First-principles data

r²SCANh gives Ba2ZnO3 (space group C2/c) a magnetic moment per atom of 0.00 μ_B/atom.
r²SCAN gives the (0001) surface of Ga4Al2O9 (space group P-3c1) a surface energy γ of 1.20 J/m^2.
HSE06 with spin-orbit coupling where it matters, at 300 K gives kiddcreekite WSnCu6S8 a HSE06 density-of-states hole mass mdh of 2.33 m_0.
r²SCAN+U predicts that iron phosphate (FePO4) (space group Imma) has a modulus of rigidity (G) of 62 GPa and a Young's modulus of elasticity of 158 GPa.